Calculated properties

DFT (r2SCAN) run on MoBP (P6_3mc, #186), no spin finished: energy of formation = 0.30 eV/atom
DFT (r2SCAN) run on ZrCoSi (Pnma), no spin finished: bulk modulus = 180 GPa
r2SCAN+rVV10 run on Fe(OH)2Cl·H2O (P1, #1) finished: volume = 9.7 Å³/atom
r2SCAN+rVV10 run on UO2(OH)2·2H2O (P21/c) finished: energy of formation = -1.70 eV/atom
DFT (r2SCAN) run on TiMnBa2O6 (R-3m, #166) finished: volume = 13.0 Å³/atom
DFT (r2SCAN) run on Fe3Sr2O6Cl (P2_1, #4) finished: density = 3.49 g/cm³, energy above competing phases = 38 meV/atom, cohesive energy = 5.21 eV/atom
DFT-PBE run on CoFe3B2 (Fmm2, #42) finished: calculated band gap = 0.00 eV
DFT (r2SCAN) run on InNi4Zr (F-43m, #216) finished: energy of formation = -0.38 eV/atom
the Bethe-Salpeter equation (on r2SCAN's bands) run on lithium borofluoride (Cmcm, #63) finished: binding energy of the lowest singlet exciton by the Bethe-Salpeter equation = 2.241 eV, height of the first bright exciton above the lowest singlet = 327 meV, height of the lowest singlet exciton above the lowest triplet = 230.2 meV
hybrid DFT (HSE06) run on W2TlNaRb2O8 (P-3m1, #164) finished: volume = 19.1 Å³/atom
DFT-PBE run on WIn2O4 (C2/c, #15) finished: net moment = 0.00 μB/atom
DFT-PBE run on IrY4 (P4/nbm, #125) finished: density = 6.14 g/cm³, energy above competing phases = 170 meV/atom, cohesive energy = 5.10 eV/atom, states at Fermi level = 1.66 per eV per atom